DFT results

formula, symmetry, functional, remark, formation enthalpy [eV per atom], experimental value
Ti2Si3C5, P3m1, LDA, doubtful: it includes the strain energy of another functional's geometry, -0.14, -
Ga2Al2TeS3Se2, P1, PBEsol, -, -0.69, -
Pt2CuAl3, P-3m1, RPA@r²SCAN, doubtful: it includes the strain energy of another functional's geometry, -0.78, -
β-HgS, F-43m, LDA, -, -0.28, "formation enthalpy = -54 kJ/mol (black, cubic, 298 K)"
Au3In4, R-3m, OFR2, doubtful: it includes the strain energy of another functional's geometry, -0.20, -
Nb2B, R-3m, PET-OMAD-S (machine-learned potential), -, -0.30, -
Cu2IrHg, P4/mmm, AM05, doubtful: it includes the strain energy of another functional's geometry, 0.22, -
Fr2K2OI2, I4/mmm, LDA, doubtful: it includes the strain energy of another functional's geometry, -1.56, -
Mg3Zn3S2Se2Te2, P1, PET-MAD-S 1.6 (machine-learned potential), -, -1.07, -
Au2P2Se3O, Cm, rVV10, -, -0.21, -
B20 ReSi, -, r²SCAN+SOC, -, -0.25, formation enthalpy = -42.6 kJ/mol (298 K)
ScGa2AlN4, Amm2, mBEEF, -, -1.06, -
Ga4CO4, I-4, SCAN+rVV10, -, -1.48, -
HfTi2Al4, I4/mmm, PET-OMAD-S (machine-learned potential), -, -0.38, -
WAsO4, Amm2, r2SCAN, -, -1.72, -
MgLu3O, Pm-3m, HSE06, -, -1.14, -
Ca2N2F, C2/c, PET-MAD-S 1.6 (machine-learned potential), -, -1.76, -
Ti4SiC2Sb, P-6m2, r2SCAN, -, -0.83, -
Sr2Au2AsPO8, Amm2, r²SCAN+D3(BJ), doubtful: it includes the strain energy of another functional's geometry, -1.94, -
NaScH4, Cmcm, RPA@r²SCAN, -, -0.22, -
LaIr2, Fd-3m, rMS-RPBEl, -, -0.68, -
Hg3ZnSe2Te2, Pmm2, PET-OMat-S (machine-learned potential), -, -0.26, -
Mo2AlRh, P4/mmm, BEEF-vdW, -, -0.25, -
Ta2Pd, Fmmm, optB88-vdW, -, -0.24, -